In experiments on LaIn3S6 (orthorhombic, Pbam), the density is 4.1 g/cm³ (directly measured density). We ran r2SCAN+rVV10 on LaIn3S6 [P21/m] and found that its ρ is 5.03 g/cc, its formation energy ΔE$_{cp}$ relative to the most competing phases is 18 meV/atom and its atomisation energy per atom is 4.25 eV/atom.
When tetragonal K$_3$O(NO$_2$) [I4cm] is calculated with r²SCAN, the E$_{form}$ is -1.1 eV/atom.